Simulation summary

transition state of the gas-phase reaction MoH2Cp2 + Si(OH)3(Si(OH)3) → MoH(Si(OH)3)Cp2 + SiH(OH)3, singlet path; second reactant: a molecular model of an oxygen vacancy, which is an Si-Si bond; surface modeled: silica; ωB97X-D3(BJ); magnitude of the imaginary frequency 110 cm-1; Mo-Si distance (additional bond between the two reactants) 2.58 Å; Mo-Si Mayer bond order (additional bond between the two reactants) 0.70; total Hirshfeld charge on the first reactant's atoms 0.29 e
gas-phase TS for protolytic formation of Sn(CH3O)3(CH3) from Sn(CH3O)2(CH3)2 and CH3OH with release of CH4, singlet path; ωB97X-D3(BJ); magnitude of the imaginary frequency 1333 cm-1; total Hirshfeld charge on the first reactant's atoms -0.01 e
transition state of the gas-phase silylation Ni(CH2CHCH2)Cp + Si2Cl6 → Ni(SiCl3)Cp + SiCl3CH2CHCH2, triplet path; ωB97X-D3(BJ); magnitude of the imaginary frequency 112 cm-1; Ni-Cl distance (additional bond between the two reactants) 2.32 Å; Ni-Cl Mayer bond order (additional bond between the two reactants) 0.57; total Hirshfeld charge on the first reactant's atoms 0.40 e; net spin population on the first reactant's atoms 1.93
transition state of the gas-phase abstraction Cu(dmap)2 + OH → Cu(CH3N(CH2)CH2CH(CH3)O)(dmap) + H2O, singlet path; dmap: 1-dimethylamino-2-propoxide; ωB97X-D3(BJ) (remark: spin-contaminated); magnitude of the imaginary frequency 1343 cm-1; total Hirshfeld charge on the first reactant's atoms 0.16 e; magnitude of the net spin population on the first reactant's atoms 0.59
transition state of the gas-phase oxygen transfer RuH2(PF3)3 + N2O → RuH2(O)(PF3)3 + N2, triplet path, step 2 of 2; ωB97X-D3(BJ); magnitude of the imaginary frequency 402 cm-1; total Hirshfeld charge on the first reactant's atoms 0.33 e; net spin population on the first reactant's atoms 0.93
transition state for the gas-phase ligand-exchange reaction CoCl2 + SiH(CH3)3 → CoHCl + SiCl(CH3)3, quartet path; ωB97X-D3(BJ); magnitude of the imaginary frequency 160 cm-1; Co-Si distance (additional bond between the two reactants) 2.96 Å; Co-Si Mayer bond order (additional bond between the two reactants) 0.19; total Hirshfeld charge on the first reactant's atoms -0.08 e; net spin population on the first reactant's atoms 2.88
GaF3 + SiHCl3 → Ga(SiCl3)F2 + HF silylation transition state in the gas phase, singlet path; ωB97X-D3(BJ); magnitude of the imaginary frequency 1062 cm-1; Ga-H distance (additional bond between the two reactants) 1.88 Å; Ga-H Mayer bond order (additional bond between the two reactants) 0.14; Ga-Cl distance (additional bond between the two reactants) 2.81 Å; Ga-Cl Mayer bond order (additional bond between the two reactants) 0.15; total Hirshfeld charge on the first reactant's atoms -0.15 e
the transition state of the gas-phase protolysis WBr4F + HF → WBr3F2 + HBr, doublet path; ωB97X-D3(BJ); magnitude of the imaginary frequency 638 cm-1; total Hirshfeld charge on the first reactant's atoms 0.07 e; net spin population on the first reactant's atoms 0.96
gas-phase TS for protolytic formation of Ru(NH2)3F2 from Ru(NH2)2F3 and NH3 with release of HF, doublet path; ωB97X-D3(BJ); magnitude of the imaginary frequency 430 cm-1; total Hirshfeld charge on the first reactant's atoms -0.12 e; net spin population on the first reactant's atoms 1.00
the transition state of the gas-phase reaction Ru(cyclo[CHCHCHCHN])(EtCp) + Si(NH2)4 → Ru(cyclo[CHCHCHCHN])(NHSi(NH2)3) + EtCpH, singlet path; second reactant: a molecular model of an amino group; surface modeled: silicon nitride; EtCpH: 1-ethylcyclopentadiene; ωB97X-D3(BJ) (remark: another of the model's groups binds in the highest saddle, which may lie too low); magnitude of the imaginary frequency 1277 cm-1; Ru-N distance (additional bond between the two reactants) 2.18 Å; Ru-N Mayer bond order (additional bond between the two reactants) 0.42; total Hirshfeld charge on the first reactant's atoms -0.04 e
transition state for the gas-phase ligand-exchange reaction SiHBr3 + AlH3 → SiH2Br2 + AlH2Br, singlet path; ωB97X-D3(BJ); magnitude of the imaginary frequency 193 cm-1; Si-Al distance (additional bond between the two reactants) 2.93 Å; Si-Al Mayer bond order (additional bond between the two reactants) 0.18; total Hirshfeld charge on the first reactant's atoms 0.01 e